DFT results

r2SCAN+rVV10 gives orthorhombic ErDySe₂Br₂ in No. 25 an enthalpy of formation of -2.17 eV per atom. r2SCAN meta-GGA gives orthorhombic scandium platinum germanide Sc₅Pt₄Ge₆ in No. 71 an enthalpy of formation of -1.00 eV per atom. r2SCAN meta-GGA predicts that monoclinic LaSbP₂ in No. 8 has an enthalpy of formation of -0.87 eV per atom. When HfB (phase not stated) is measured, the formation enthalpy is -47 kcal/mol (298 K). r2SCAN meta-GGA gives FeB-type HfB in Pnma an enthalpy of formation of -0.79 eV per atom. r2SCAN meta-GGA gives Pt2AgZn in P4/mmm an enthalpy of formation of -0.34 eV per atom. In experiments on LiNO3·3H2O (Cmcm), the formation enthalpy is -1375 kJ/mol for LiNO3(H2O)3 (298 K). r2SCAN+rVV10 gives orthorhombic LiNO₃·3H₂O in No. 63 an enthalpy of formation of -1.07 eV per atom. r2SCAN+rVV10 predicts that orthorhombic scandium aluminum telluride Sc₃AlTe₆ in No. 36 has an enthalpy of formation of -1.11 eV per atom. r2SCAN meta-GGA predicts that rhombohedral SrEu₂P₂O₈ in No. 166 has an enthalpy of formation of -3.12 eV per atom. r2SCAN meta-GGA predicts that Na3SiS3 in P21/c has an enthalpy of formation of -1.24 eV per atom. r2SCAN meta-GGA gives monoclinic RhY₄SeS₂ in No. 10 an enthalpy of formation of -1.81 eV per atom. r2SCAN meta-GGA gives hexagonal intermetallic Ni₅Zn in No. 189 an enthalpy of formation of -0.03 eV per atom. r2SCAN meta-GGA predicts that NdCo3P2 in Pmmn has an enthalpy of formation of -0.80 eV per atom. r2SCAN meta-GGA gives trigonal sodium manganese selenide NaMn₂Se₃ in No. 164 an enthalpy of formation of -0.99 eV per atom. r2SCAN+U predicts that monoclinic barium erbium iron oxide BaErFe₄O₇ in No. 5 has an enthalpy of formation of -2.25 eV per atom. r2SCAN meta-GGA gives tetragonal intermetallic FeCoGa₂ in No. 123 an enthalpy of formation of -0.10 eV per atom. r2SCAN meta-GGA predicts that V5P2N in Pbam has an enthalpy of formation of -0.98 eV per atom.